First-principles data

DD-PBE0 on HSE06 geometries predicts that the (V_In–W_In) defect complex in bixbyite In₂O₃ (charge +1, spin 1/2, on the In site with 6 O at a mean 2.18 Å and the In site with 6 O at a mean 2.19 Å, about C1 symmetry, nucleus: W with 6 O at 1.78 to 2.15 Å, part of the defect, 5.44 Å from the atom with the most spin) (remark: transition-metal guests' couplings missed their lab check; this charge is never the stable one; the PAW potential made test molecules' isotropic parts too large; the isotropic part lacks core polarization) has an isotropic component of the ¹⁸³W hyperfine interaction of 0.00 MHz.